Calculations on brittle cleavage on a (111) plane containing an interstitial oxygen layer in cubic iridium (Ir) (No. 225) (Γ_O = 3.91 nm⁻² (1 per 4 primitive 2D cells), cell charge q = 0, cleaved between atomic planes spaced by 2.22 Å) with RPBE on rescaled r2SCAN geometries (remark: not checked against measurements) yield a change in work of separation per O solute atom vs. the undoped crystal, without surface relaxation of -2.90 eV, a rigid-block cohesive strength estimated at the separation of maximum traction in r2SCAN of 24.6 GPa and an estimated change in peak cohesive stress (σ_max − σ_max,pure)/σ_max,pure at the r2SCAN peak-traction opening of -34.0 %.